Within MACE-MPA-0 (machine-learned potential), a neutral Ba_{i} center in sodium barium nitride (Na16Ba6N) (Im-3m, no. 229) (46-atom cell, chemical potentials of the pure elements) (remark: doubtful: a label or description may not fit the structure that was computed) is found to have a ΔE_f of 0.94 eV.

Within PET-OMat-S+D3(BJ) (machine-learned potential), Sc2STe2 (Cm, no. 8) is found to have an E_f of -1.32 eV per atom.

Within DFT-r2SCAN, a Fe_{Mn} center in cesium manganese chloride (CsMnCl3) (Pm-3m, no. 221) (1/8 substitution) is found to have a total magnetic moment per cell of 1 Bohr magnetons and a maximum site-projected spin moment of 4.533 Bohr magnetons.

Within DFT-PBEsol, a S_{P} center in B1 ScP (1/27 substitution) is found to have an electronic density of states near the Fermi level (within about 0.4 eV) of 0.148 states/eV per atom.

Within DFT-PBEsol, a (101) film of scandium oxide (Sc2O) (ca. 12 Å thick) is found to have an electronic density of states near the Fermi level (within about 0.2 eV) of 0.965 states/eV per atom.

Within SevenNet-l3i5 (machine-learned potential), a Pb_{Ag} center in silver manganese titanium sulfide (AgMnTiS4) (Imma, no. 74) (1/4 substitution) is found to have an energy of substitution of 0.05 eV.

Al substituting for Sn in Pt2SnSi2 (P63/mmc) (1 in 8) was studied in MACE-MPA-0 (machine-learned potential), where its energy of substitution equals -0.51 eV.

Within DFT (LDA), a neutral Li_{i} center in lithium nickel copper oxide (Li2NiCuO4) (P2/m, no. 10) (32 atoms/cell) is found to have an electronic density of states near the Fermi level (within about 0.4 eV) of 0.251 states/eV per atom.

Within DFT-r2SCAN, the (110) facet of Ta3Nb4Mn intermetallic (P4/mmm, no. 123) (4.5 Å thick film) is found to have a spin polarization near E_F of 1.32 % and a maximum site-projected spin moment of 3.517 Bohr magnetons.

Within DFT-PBEsol, a Ba_{Ce} center in delafossite CeKS2 (1/7 substitution) is found to have a total magnetic moment per cell of 5 Bohr magnetons and a maximum site-projected spin moment of 0.800 Bohr magnetons.

Within DFT (LDA), a Sr_{Ca} center in Ca2NI (P63/mmc, no. 194) (1/16 substitution) is found to have a calculated max. energy gap near E_F of 2.222 eV and a calculated energy gap between occupied and unoccupied states of 2.222 eV.

Within TPSS, CsH2PO4 (Fdd2) is found to have a CBM effective mass of 0.49 m_e.

Within HISS, the (100) surface of ScCuSSe (C2/m) (18.6 Å film) (remark: doubtful: it includes the strain energy of another functional's geometry) is found to have a surface energy γ of 0.35 J/m^2.

Within DFT-PBEsol, BaIn2Ga2 intermetallic (I4/mmm, no. 139) is found to have an E_f of -0.44 eV per atom.

Within DFT-PBEsol, the ordered In1.5Ga0.5NAs(010) surface (Cm, no. 8) (9.6 Å thick film) is found to have a surface energy γ of 0.62 J/m^2.

The (10-10) facet of francium potassium iodide (FrKI2) (R-3m, no. 166) (9.0 Å thick film) was studied in DFT-HSE06, where its electron affinity equals 2.27 eV.